isolated Mo adatom on W(100); transition-state theory on PBEsol with r²SCAN+rVV10's prefactor (remark: the same calculation in r2SCAN+rVV10 missed its lab check on barriers); rate per path of hopping in the easiest direction (25 °C): 1.6e-19 s⁻¹; rate per path of hopping in the easiest direction (100 °C): 3.3e-13 s⁻¹; rate per path of hopping in the easiest direction (250 °C): 5.4e-06 s⁻¹; rate per path of hopping in the easiest direction (400 °C): 0.054 s⁻¹
a single Ir adatom on one layer of pseudomorphic Ir on Rh(111); transition-state theory on RPBE with PBEsol's prefactor (remark: not checked against measurements; the added element's arrangement is assumed); rate per path of hopping in the easiest direction (25 °C): 1.6e+06 s⁻¹; rate per path of hopping in the easiest direction (100 °C): 2.8e+07 s⁻¹; rate per path of hopping in the easiest direction (250 °C): 7.3e+08 s⁻¹; rate per path of hopping in the easiest direction (400 °C): 4.4e+09 s⁻¹
a single Au adatom on Si(100)-(2×1), with one Cl on each dimer atom; transition-state theory on rev-vdW-DF2 with r²SCAN+rVV10's prefactor (remark: the same calculation in r2SCAN+rVV10 missed its lab check on barriers; it lies within the top layers, so is no ordinary adatom); rate per path of hopping in the easiest direction (25 °C): 2.1e+09 s⁻¹; rate per path of hopping in the easiest direction (100 °C): 6.8e+09 s⁻¹; rate per path of hopping in the easiest direction (250 °C): 2.6e+10 s⁻¹
isolated Mn adatom on Cu(111); transition-state theory on PBEsol with r²SCAN+rVV10's prefactor (remark: the same calculation in r2SCAN+rVV10 missed its lab check on barriers; only a scale, as the barrier is under 3 kT); rate per path of hopping in the easiest direction (25 °C): 5e+11 s⁻¹; rate per path of hopping in the easiest direction (100 °C): 6.3e+11 s⁻¹; rate per path of hopping in the easiest direction (250 °C): 8.3e+11 s⁻¹; rate per path of hopping in the easiest direction (400 °C): 9.6e+11 s⁻¹
isolated H adatom on Al(111); transition-state theory on RPBE with r²SCAN+rVV10's prefactor (remark: the same calculation in r2SCAN+rVV10 missed its lab check on barriers; only a scale, as the barrier is under 3 kT); rate per path of hopping in the easiest direction (400 °C): 1.7e+12 s⁻¹
adsorbed Al monomer on clean θ-TaN(0001) (Ta-terminated); transition-state theory on RPBE with rev-vdW-DF2's prefactor (remark: the same calculation in r2SCAN+rVV10 missed its lab check on barriers; only a scale, as the barrier is under 3 kT); rate per path of hopping in the easiest direction (400 °C): 1.8e+11 s⁻¹
isolated Si adatom on Ta(110); transition-state theory on PBEsol with r²SCAN+rVV10's prefactor (remark: the same calculation in r2SCAN+rVV10 missed its lab check on barriers); rate per path of hopping in the easiest direction (25 °C): 0.84 s⁻¹; rate per path of hopping in the easiest direction (100 °C): 330 s⁻¹; rate per path of hopping in the easiest direction (250 °C): 300000 s⁻¹; rate per path of hopping in the easiest direction (400 °C): 1.3e+07 s⁻¹
a single W adatom on Ru(0001) with a quarter monolayer of S; transition-state theory on r²SCAN+rVV10 (remark: not checked against measurements; the added element's arrangement is assumed; the prefactor is assumed, and may be tenfold off); rate per path of hopping in the easiest direction (25 °C): 2.1e-05 s⁻¹; rate per path of hopping in the easiest direction (100 °C): 0.084 s⁻¹; rate per path of hopping in the easiest direction (250 °C): 1200 s⁻¹; rate per path of hopping in the easiest direction (400 °C): 250000 s⁻¹
isolated Sn adatom on Ag(111); transition-state theory on r²SCAN+rVV10 (remark: this method missed its lab check on barriers; only a scale, as the barrier is under 3 kT); rate per path of hopping in the easiest direction (25 °C): 1.4e+11 s⁻¹; rate per path of hopping in the easiest direction (100 °C): 2.1e+11 s⁻¹; rate per path of hopping in the easiest direction (250 °C): 3.6e+11 s⁻¹; rate per path of hopping in the easiest direction (400 °C): 4.7e+11 s⁻¹
Co/TiN(111) (Ti-terminated, clean), single adatom; transition-state theory on rev-vdW-DF2 (remark: the same calculation in r2SCAN+rVV10 missed its lab check on barriers; the program warned about an electronic state; functionals disagree on its spin); rate per path of hopping in the easiest direction (25 °C): 4.3e+09 s⁻¹; rate per path of hopping in the easiest direction (100 °C): 1.5e+10 s⁻¹; rate per path of hopping in the easiest direction (250 °C): 6.2e+10 s⁻¹
a single Mo adatom on Co(0001) with Au in a quarter of its top layer; transition-state theory on RPBE (remark: not checked against measurements; functionals disagree on its spin; the added element's arrangement is assumed); rate per path of hopping in the easiest direction (25 °C): 0.00092 s⁻¹; rate per path of hopping in the easiest direction (100 °C): 1.4 s⁻¹; rate per path of hopping in the easiest direction (250 °C): 5500 s⁻¹; rate per path of hopping in the easiest direction (400 °C): 560000 s⁻¹
a single Cu adatom on one layer of pseudomorphic Ru on Ir(111); transition-state theory on RPBE with r²SCAN+rVV10's prefactor (remark: not checked against measurements; the added element's arrangement is assumed; only a scale, as the barrier is under 3 kT); rate per path of hopping in the easiest direction (250 °C): 1.9e+11 s⁻¹; rate per path of hopping in the easiest direction (400 °C): 3.4e+11 s⁻¹
a single Cu adatom on monolayer h-BN; transition-state theory on PBEsol with r²SCAN+rVV10's prefactor (remark: the same calculation in r2SCAN+rVV10 missed its lab check on barriers); rate per path of hopping in the easiest direction (25 °C): 1.4e+10 s⁻¹; rate per path of hopping in the easiest direction (100 °C): 3.8e+10 s⁻¹
atomic Ru on a single HfS2 sheet (1T polytype, isolated adatom); transition-state theory on PBEsol with r²SCAN+rVV10's prefactor (remark: the same calculation in r2SCAN+rVV10 missed its lab check on barriers; assumes that the spin changes freely along the path); rate per path of hopping in the easiest direction (25 °C): 1.6e-06 s⁻¹; rate per path of hopping in the easiest direction (100 °C): 0.0082 s⁻¹; rate per path of hopping in the easiest direction (250 °C): 140 s⁻¹; rate per path of hopping in the easiest direction (400 °C): 30000 s⁻¹
isolated H adatom on Pt(111); transition-state theory on r²SCAN+rVV10 (remark: this method missed its lab check on barriers; the program warned about an electronic state; only a scale, as the barrier is under 3 kT); rate per path of hopping in the easiest direction (100 °C): 7.3e+11 s⁻¹; rate per path of hopping in the easiest direction (250 °C): 1.7e+12 s⁻¹; rate per path of hopping in the easiest direction (400 °C): 2.7e+12 s⁻¹
single Bi atom adsorbed on monolayer MoS2; transition-state theory on r²SCAN+rVV10 (remark: this method missed its lab check on barriers; only a scale, as the barrier is under 3 kT); rate per path of hopping in the easiest direction (25 °C): 2e+11 s⁻¹; rate per path of hopping in the easiest direction (100 °C): 2.4e+11 s⁻¹; rate per path of hopping in the easiest direction (250 °C): 3e+11 s⁻¹; rate per path of hopping in the easiest direction (400 °C): 3.4e+11 s⁻¹
a single Si adatom on bare β-Mo2N(001); transition-state theory on rev-vdW-DF2 (remark: the same calculation in r2SCAN+rVV10 missed its lab check on barriers); rate per path of hopping in the easiest direction (25 °C): 3.6e-12 s⁻¹; rate per path of hopping in the easiest direction (100 °C): 2.7e-07 s⁻¹; rate per path of hopping in the easiest direction (250 °C): 0.10 s⁻¹; rate per path of hopping in the easiest direction (400 °C): 120 s⁻¹
single Cu adatom on Cr-substituted Mo(110) (Cr in 1/4 of the top layer); transition-state theory on RPBE with PBEsol's prefactor (remark: not checked against measurements; the added element's arrangement is assumed); rate per path of hopping in the easiest direction (25 °C): 8.7e+06 s⁻¹; rate per path of hopping in the easiest direction (100 °C): 1e+08 s⁻¹; rate per path of hopping in the easiest direction (250 °C): 1.7e+09 s⁻¹; rate per path of hopping in the easiest direction (400 °C): 8.2e+09 s⁻¹